DFT results

formula	space group	case	method	remark	result	observed
CsGaTi2O6	Immm	-	r2SCAN+rVV10	-	bulk elastic modulus 83 GPa	-
Cd1 S2	Pnnm	(1 1 1) surface plane	r2SCAN+rVV10	-	surface energy σ 0.55 J/m^2	-
La1 O1	P3m1	-	r2SCAN+rVV10	-	average volume per atom 20.4 Å3/atom	-
Bi1 La4 Se3	Pmmm	(1 0 2) surface plane	RPBE	-	non-dissociative N2 adsorption energy with the RPBE functional -0.14 eV	-
Be1 Hg1 O2	P2_1	-	r2SCAN+rVV10	-	crystal density 8.44 g/cm3; energy relative to competing phases 77 meV per atom; cohesive energy per atom 4.24 eV/atom	-
Ir1 Ni1 Os1	Imm2	(1 1 0) surface plane	the study of adsorption in HSE06 (starting from r2SCAN's structures)	-	E_ads(N) from HSE06 -0.67 eV; E_ads(O) from HSE06 0.23 eV; HSE06 adsorption energy difference ΔE_N* − ΔE_O* -0.90 eV	-
rutile-type ZrO2	P4_2/mnm	-	r2SCAN+rVV10	-	net magnetization 0.00 μB per atom	-
Lu1 O4 Y1	Cm	(2 0 1) surface plane	r²SCAN	-	surface energy σ 1.13 J/m^2	-
As2 Ge1 Mn3	P6_3/mmc	(10-11) surface plane	r²SCAN	-	work function φ 4.71 eV	-
Bi2 C2 Sc2 Ti1	R-3m	-	r2SCAN+D4	-	shear modulus 33 GPa; E 86 GPa	-
Ge1 Li2 Mg2 Te1	R-3m	-	r2SCAN+rVV10	-	calculated bandgap energy 0.91 eV	-
ZnZr8N4	I4/m	-	r²SCAN	-	formation enthalpy -1.25 eV/atom	-
Al1 Li1 Nb2 O12 Ta2	C2/m	(2 0 1) surface plane	RPBE	-	energy of hydrogen adsorption with the revised Perdew–Burke–Ernzerhof (RPBE) functional 0.64 eV	-
MgNi18Pt33Ag8	P-3m1	-	r²SCAN	-	net magnetization 0.00 μB per atom	-
Be11 Pt1 Se12	Pmna	-	r2SCANh	-	calculated minimum direct band gap 0.42 eV; crystal density 4.81 g/cm3; energy relative to competing phases 214 meV per atom	-
As1 Co3 Ga2 Ta2 W1	C222	-	r²SCAN	-	average volume per atom 14.9 Å3/atom	-
Al4 Cr1 Mo1	F222	-	r²SCAN	-	formation enthalpy -0.19 eV/atom	-
UB2C	R-3m	-	r²SCAN	-	calculated bandgap energy 0.00 eV	band gap 0 eV (β, rhombohedral, a metal, no gap)
Li1 N3 Si2	Cmc2_1	anion: N	r²SCAN	-	ΔE_hydrolysis (to NH3) -1.24 eV per H₂O	-
olivine-type LiInSiO4	-	-	r²SCAN	-	shear modulus 64 GPa; E 161 GPa	-
La1 Ni8 Pr1 Ru2	C222	(1 1 0) surface plane	r²SCAN	-	surface energy σ 1.85 J/m^2	-
Ga4 Hf3 O12	C2/m	-	HSE	-	calculated minimum direct band gap 5.07 eV	-
Ir4 Mn1 W3	P2/m	-	r²SCAN	-	crystal density 19.55 g/cm3; energy relative to competing phases 25 meV per atom; cohesive energy per atom 7.27 eV/atom; electronic DOS g(EF) 0.56 per eV per atom	-
Te1 Th1	I4_1md	(1 0 3) surface plane	r2SCAN+rVV10	-	surface energy σ 1.09 J/m^2	-
Al1 Si3 Zr2	Amm2	(0 0 1) surface plane	the study of adsorption in HSE06 (starting from r2SCAN's structures)	on one of two sides that nearly tie	E_ads(H) from HSE06 0.03 eV	-
Ga3 Ni2 Sb1	R3m	(01-12) surface plane, non-spin-polarized	r²SCAN	-	surface energy σ 0.99 J/m^2	-
YIr3B	Cm	(110) surface	RPBE	-	energy of hydrogen adsorption with the revised Perdew–Burke–Ernzerhof (RPBE) functional -1.07 eV; ΔE_NH2* (RPBE) -1.09 eV; RPBE adsorption energy difference ΔE_H − ΔE_NH2 0.02 eV	-
Hf2 O8 Sn1 Ti1	P2	(1 0 0) surface plane, against: Si	r2SCAN+rVV10	about 0.3 eV more on a face of like energy	semilocal ionisation potential IP = E_vac − EV 8.18 eV; CBM depth below vacuum (semi-local functional) 4.46 eV	-
Bi7 O24 Te2 W2 Y1	P1	-	r2SCAN+U	-	average volume per atom 13.2 Å3/atom	-
As1 S1 Si1	Pnna	-	HSE06+D3	-	average volume per atom 22.1 Å3/atom	-
Ag2 Ba1 Ge1 S4	I-42m	(1 0 0) surface plane	r²SCAN	-	surface energy σ 0.36 J/m^2	-
F3 Mg1 Tl1	P6_3/mmc	-	HSE	-	calculated minimum direct band gap 5.85 eV	-